First-principles data

* amorphous SiO2 with 4.1 OH/nm², reaction O-H* + Mo(C6H6)2 → O-Mo(C6H6)(C6H6·H)* at a full inhibitor layer of (dimethylamino)trimethylsilane (bound by SiMe3(NMe2) + H* → SiC3H9* + C2H7N; 2.8 per nm²), cell footprint 1.45 nm², gas pressure set to 10 Pa: transition-state theory on optB88-vdW//r²SCAN+rVV10 (remark: not checked against measurements; a spectator ligand has slipped on or left its metal; one patch of a glass that a learned potential made; the slab has a lower form; with estimated vibrations) k_B T² d ln k/dT for the reaction from the adsorbed state at 250 °C 3.25 eV, base-10 logarithm of the unimolecular rate constant from the adsorbed state in s⁻¹ at 250 °C -19.3, log k_b (base 10, backward reaction, s⁻¹) at 250 °C 2.3